First-principles data

Zn7S2Se2Te3 [C2/m, no. 12]; HSE06; calculated electronic band gap: 0.00 eV
monoclinic nickel diphosphide, -1.5% biaxial strain in the (010) plane; PBEsol; calculated electronic band gap: 0.15 eV; vs measured: unstrained NiP2 (C2/c): optical gap = 0.73 eV (298 K)